Task: estimate the r2SCAN molecular dynamics result for the recoil ejection of H from the surface of Si(110) with an on-top H monolayer (one per top Si) plus an additional 2.4 HF per nm² (H coordinated to 1 Si of the surface, topmost atom 0.70 Å higher, H kicked straight out along the normal, lateral cell area 1.25 nm², 0 K) (remark: this method missed its lab check on differences between elements' cohesive energies).
Answer: min. recoil energy required for ejection 3.79 eV and threshold recoil energy as a multiple of the removal energy without relaxation 1.04